| Formula | Symmetry | Theory | Result |
|---|---|---|---|
| Ce2Pt4BeSi3 | P-4m2 | DFT-r2SCAN | 5d-projected local density of states at the Fermi level per eV per cerium atom 0.68; 4f-projected local density of states at the Fermi level per eV per cerium atom 1.15; 5d-projected local density of states at the Fermi level per eV per platinum atom 0.33; 3p-projected local density of states at the Fermi level per eV per silicon atom 0.35 |
| La9In2Sn | P4/mmm | DFT-r2SCAN | d ln M/d ln V 9.21; incompressibility K 38.5 GPa |
| Sc5Hf2Zr5 | P-1 | DFT-r2SCAN | average Bader charge of Sc 1.10 e; average Bader charge of Hf -1.49 e; average Bader charge of Zr -0.51 e |
| Sr3Co4Si4 | I-43m | DFT-r2SCAN | plasma energy ħω_p 1.81 eV; RMS Fermi velocity 1.95 ×10⁵ m/s; interconnect figure of merit ρλ 32.3 ×10⁻¹⁶ Ω m² |